DFT results

BaZrNi10 (space group P6/mmm), -1% biaxial strain in the (0001) plane; CHGNet 0.3.0 (machine-learned potential); volume 13.8 Å³/atom
Mg6S5Se (space group P3m1), -2% biaxial strain in the (10-10) plane; PBE0@PBE; calculated band gap 4.47 eV
CaBrCl (space group P2/m), -2.4% biaxial strain in the (001) plane; GGA-PBEsol; lowest optical phonon at the zone centre (negative if imaginary) 38.22 cm⁻¹; mean electronic relative permittivity 3.117; long-wavelength refractive index (mean over directions) 1.766
CsCl-type HfPt; LDA (remark: doubtful); mean Fermi velocity 6.436 10⁵ m/s